Computed values

DFT (PBE) predicts that Cd2TiSnO6 (R3) has a volume per atom of 12.9 Å^3/atom.

rVV10 gives In3AlGa2S3Se3 (Cm) a harmonic average of the effective mass of holes over crystal directions of 0.252 m_e.

DFT (PBE) predicts that monoclinic B1 Ca1 H1 O3 (P21/c, No. 14) (+1% (001) biaxial strain) has an E_strain of 0.724 meV atom⁻¹ and an average of the two in-plane principal stresses (tension taken as positive) of 1.267 GPa.

DFT (PBE) predicts that cubic fluorite SnO2 (same cell size and shape as ZrO2) has a lowest ω_opt(Γ) (< 0 if imaginary) of 312.3 cm⁻¹.

HSE06@PBE gives orthorhombic Mo1 O9 W2 (Cmmm, No. 65) (+2% (010) biaxial strain) a calculated minimum direct band gap of 2.488 eV.

DFT (PBE) predicts that trigonal Si3 Sn1 (P3m1, No. 156) has a density of 3.517 g cm⁻³, a mean NN distance of 2.438 Å, an a-axis length of 4.054 Å, a c-axis lattice parameter of 6.732 Å and a Sn-site bond length averaged over the 4 nearest neighbours of 2.566 Å.

DFT (PBEsol) predicts that tetragonal Ga1 N5 Sc2 Y2 (I4/mmm, No. 139) (-0.5% uniaxial strain parallel to [100]) has an E_strain of 0.322 meV atom⁻¹ and a longitudinal stress in uniaxial tension (+) or compression (−) of -1.538 GPa.

DFT (PBEsol) predicts that Hf2SnGeO8 (Cmmm) has a lowest ω_opt(Γ) (< 0 if imaginary) of 81.85 cm⁻¹, a direction-averaged optical dielectric constant of 4.609 and a long-wavelength refractive index n∞ averaged over polarisation directions of 2.147.